With r²SCAN+rVV10, we obtain for a surface Cu atom (bonded to 9 Cu, and to N of the adsorbate; 0.1 Å above the adsorbate-free surface's top heavy atom; one of 2 alike) beside intact adsorbed MeNHNH2 on bare Cu(111) surface (coverage 1.14 per nm²) a shortest Cu–Cu bond of 2.50 angstrom, a largest bonded Cu–Cu distance of 2.61 angstrom and a length of the Cu-N bond to the adsorbed species of 2.14 angstrom.